First-principles data

Zr4AsSe5 (C2/m), +1.2% biaxial strain in the (001) plane | r2SCAN | distance from Zr to its farthest first-shell neighbor 2.795 Å | εzz (z normal to the (001) plane) -0.797 %
Zr3NiO (Cmcm), (001) biaxial strain, ε = -1% | r2SCAN | distance from Zr to its farthest first-shell neighbor 2.325 Å | εzz (z normal to the (001) plane) 0.738 %
Zr4Ti4CuAg3 (Cm), (010) biaxial strain, ε = +1.5% | r2SCAN | distance from Zr to its farthest first-shell neighbor 3.144 Å | εzz (z normal to the (010) plane) -1.726 %
Sc2Zr3Co2 (C2/m), at 4.5 GPa | r2SCAN | distance from Zr to its farthest first-shell neighbor 2.734 Å | volumetric change -4.265 %